Calculated properties

cadmium sulphide (#186), [11-20]–[1-100] shear strain: +1.2% by CHGNet 0.3.0 (machine-learned potential) → energy difference ΔE with respect to the unstrained lattice 0.093 meV per atom, shearing stress (τ) 0.174 GPa